DFT results

thallic fluoride (space group Pnma)
functional: DD-r²SCANH with spin-orbit coupling
DD-r²SCANH E_g(min. direct) − E_g(fundamental): 0.00 eV

ilmenite-type TlSbO3 (space group R-3)
functional: DD-r²SCANH with spin-orbit coupling
DD-r²SCANH E_g(min. direct) − E_g(fundamental): 0.25 eV

LiC6O5N2H5 (space group P2_1/m)
functional: DD-r²SCANH
DD-r²SCANH E_g(min. direct) − E_g(fundamental): 0.47 eV

chalcopyrite CuGaTe2 (space group I-42d)
functional: DD-r²SCANH with spin-orbit coupling
DD-r²SCANH E_g(min. direct) − E_g(fundamental): 0.00 eV

BaZn(CN2)2 (space group Pbca)
functional: DD-r²SCANH with spin-orbit coupling
DD-r²SCANH E_g(min. direct) − E_g(fundamental): 0.11 eV

MgHgSe2 (space group Pmn21)
functional: DD-r²SCANH with spin-orbit coupling
DD-r²SCANH E_g(min. direct) − E_g(fundamental): 0.00 eV

Ga7Te10 (space group R32)
functional: DD-r²SCANH with spin-orbit coupling
DD-r²SCANH E_g(min. direct) − E_g(fundamental): 0.06 eV

Li2BaSnTe4 (space group I-42m)
functional: DD-r²SCANH with spin-orbit coupling
DD-r²SCANH E_g(min. direct) − E_g(fundamental): 0.00 eV

chalcopyrite silver aluminium diselenide
functional: DD-r²SCANH with spin-orbit coupling
DD-r²SCANH E_g(min. direct) − E_g(fundamental): 0.00 eV

ordered Mg0.25Cd0.75O (space group P-43m)
functional: DD-r²SCANH with spin-orbit coupling
DD-r²SCANH E_g(min. direct) − E_g(fundamental): 0.00 eV

Zn4Te3S (space group P-43m)
functional: DD-r²SCANH with spin-orbit coupling
DD-r²SCANH E_g(min. direct) − E_g(fundamental): 0.00 eV

SrYF5 (space group C2/c)
functional: DD-r²SCANH with spin-orbit coupling
DD-r²SCANH E_g(min. direct) − E_g(fundamental): 0.00 eV

NaInTe2 (space group I4/mcm)
functional: DD-r²SCANH with spin-orbit coupling
DD-r²SCANH E_g(min. direct) − E_g(fundamental): 0.27 eV

Ca6HfO8 (space group Fm-3m)
functional: DD-r²SCANH with spin-orbit coupling
DD-r²SCANH E_g(min. direct) − E_g(fundamental): 0.00 eV

GaAlN2 (space group Pna21)
functional: DD-r²SCANH with spin-orbit coupling
DD-r²SCANH E_g(min. direct) − E_g(fundamental): 0.00 eV

Sr3Si2As4 (space group C2/c)
functional: DD-r²SCANH with spin-orbit coupling
DD-r²SCANH E_g(min. direct) − E_g(fundamental): 0.00 eV

lithium boronitride (space group P4_2/mnm)
functional: DD-r²SCANH
DD-r²SCANH E_g(min. direct) − E_g(fundamental): 0.58 eV

BaGe(PO4)2 (space group P-3)
functional: DD-r²SCANH with spin-orbit coupling
DD-r²SCANH E_g(min. direct) − E_g(fundamental): 0.37 eV

dialuminum tritelluride (space group Cc)
functional: DD-r²SCANH with spin-orbit coupling
DD-r²SCANH E_g(min. direct) − E_g(fundamental): 0.18 eV

Ag2MgGeS4 (space group I-4)
functional: DD-r²SCANH with spin-orbit coupling
DD-r²SCANH E_g(min. direct) − E_g(fundamental): 0.00 eV

CsCuS4 (space group P212121)
functional: DD-r²SCANH with spin-orbit coupling
DD-r²SCANH E_g(min. direct) − E_g(fundamental): 0.03 eV

stannite Cu2CdSiTe4 (space group I-42m)
functional: DD-r²SCANH with spin-orbit coupling
DD-r²SCANH E_g(min. direct) − E_g(fundamental): 0.04 eV

cubic perovskite strontium tin oxide
functional: DD-r²SCANH with spin-orbit coupling
DD-r²SCANH E_g(min. direct) − E_g(fundamental): 0.81 eV

CuC2H4SI (space group P4/n)
functional: DD-r²SCANH with spin-orbit coupling
DD-r²SCANH E_g(min. direct) − E_g(fundamental): 0.16 eV

CdSc2S4 thiospinel
functional: DD-r²SCANH with spin-orbit coupling
DD-r²SCANH E_g(min. direct) − E_g(fundamental): 0.00 eV

mercury(I) tungstate (space group C2/c)
functional: DD-r²SCANH with spin-orbit coupling
DD-r²SCANH E_g(min. direct) − E_g(fundamental): 0.14 eV

K3ScV2O8 (space group P-3m1)
functional: DD-r²SCANH
DD-r²SCANH E_g(min. direct) − E_g(fundamental): 0.08 eV

zinc-blende GaSb (space group F-43m)
functional: DD-r²SCANH with spin-orbit coupling
DD-r²SCANH E_g(min. direct) − E_g(fundamental): 0.00 eV

barium copper tin selenide (space group Ama2)
functional: DD-r²SCANH with spin-orbit coupling
DD-r²SCANH E_g(min. direct) − E_g(fundamental): 0.00 eV

AgAlSiSe4 (space group I-4)
functional: DD-r²SCANH with spin-orbit coupling
DD-r²SCANH E_g(min. direct) − E_g(fundamental): 0.20 eV

normal spinel lithium zinc chloride
functional: DD-r²SCANH with spin-orbit coupling
DD-r²SCANH E_g(min. direct) − E_g(fundamental): 0.00 eV

LaCuTeSe (space group P21/c)
functional: DD-r²SCANH with spin-orbit coupling
DD-r²SCANH E_g(min. direct) − E_g(fundamental): 0.00 eV